nickel dioxide (NiO2) in R-3m, atomically thin sheet, 4-layer stack | HSE12 | ionization energy: 9.96 eV